Calculated properties

Crystal; Space group; Case; Theory; Remark; Surface energy σ [J/m^2]
(112) Cs2In7Sb surface; P-4m2; -; r²SCAN; -; 0.36
SrZrSi2O7; P21/c; (110) surface; r2SCAN+rVV10; -; 1.37
(100) BaMgZn2 surface; Pnma; -; r²SCAN; -; 0.63
(001) LiMg3Ga3 surface; C2/m; -; r²SCAN; perhaps lowered by a distortion; 0.67
HgZnTe2; P-4m2; (100) surface; r2SCAN+rVV10; -; 0.34
(001) ScRu2P2 surface; I4/mmm; -; r²SCAN; -; 1.18
(001) Ta4CoC2 surface; Cmcm; no spin; r²SCAN; -; 3.09
Hf2CuGe4; Cmcm; (021) surface; r2SCAN+rVV10; -; 1.77
(21-34) Y3AlO6 surface; R-3; -; r²SCAN; -; 1.34
NiRu3; P63/mmc; (0001) surface, no spin; r²SCAN; -; 2.53
(210) Fe13Co3 surface; P4/mmm; -; r²SCAN; -; 2.70
(100) PON surface; Cc; -; r2SCAN+rVV10; -; 1.45